Simulation summary

When MoN2Ti (#123) is calculated with r2SCAN meta-GGA, the interband ε2 at 0.5 eV is 54, the interband ε2 at 0.75 eV is 81, the interband ε2 at 1 eV is 68, the interband ε2 at 1.25 eV is 46, the interband ε2 at 1.5 eV is 26 and the interband ε2 at 2 eV is 13.

When Sc4HfAg (P4/mmm) is calculated with r2SCAN meta-GGA, the magnitude of the Sc spin magnetic moment with spin-orbit coupling is 0.27 μB.

We ran r²SCAN+rVV10 on GaInSe5Sr2 (#36) and found that its second-order elastic constant C11 is 107 GPa, its second-order elastic constant C12 is 33.6 GPa, its second-order elastic constant C13 is 28.6 GPa, its second-order elastic constant C22 is 46.5 GPa, its second-order elastic constant C23 is 38.7 GPa and its second-order elastic constant C33 is 69.0 GPa.

We ran r2SCAN meta-GGA on CrIr2V (#123) and found that its vanadium electric field gradient (Vzz) is -1.02 ×10²¹ V/m², its η of the EFG at V is 0.00, its absolute value of the nuclear quadrupole coupling constant of vanadium is 1.28 MHz, its highest nuclear quadrupole resonance frequency of vanadium is 0.274 MHz, its chromium electric field gradient (Vzz) is -1.40 ×10²¹ V/m² and its η of the EFG at Cr is 0.00.

We ran r2SCAN meta-GGA on GeInPd2Sr (#129) and found that its interband ε2 at 0.5 eV is 71, its interband ε2 at 0.75 eV is 50, its interband ε2 at 1 eV is 28, its interband ε2 at 1.25 eV is 20, its interband ε2 at 1.5 eV is 18 and its interband ε2 at 2 eV is 8.6.

We ran HSE06 hybrid DFT on BaGe3O9Sr2 (#2) and found that its theoretical energy gap is 5.09 eV.

We ran r2SCAN meta-GGA on Ga2Ge3Y3 (#108) and found that its 450 nm reflectance is 53 %, its 550 nm reflectance is 54 %, its 633 nm reflectance is 57 % and its 650 nm reflectance is 58 %.

We ran r2SCAN meta-GGA on Al4Ir5Ta (#123) and found that its interband ε2 at 3 eV is 14 and its interband ε2 at 5 eV is 11.